First-principles data

r2SCAN+rVV10 gives a surface Cu atom (bonded to 9 Cu, and to Ti of the adsorbate; 0.2 Å below the adsorbate-free surface's top heavy atom) beside intact adsorbed TiBr4 on uncovered (111) face of copper (adsorbate coverage of 1.14 per nm²) a d_min(Cu–Cu) of 2.37 angstrom, a longest Cu–Cu bond length of 2.55 angstrom and a bond length between surface Cu and adsorbate Ti of 2.32 angstrom.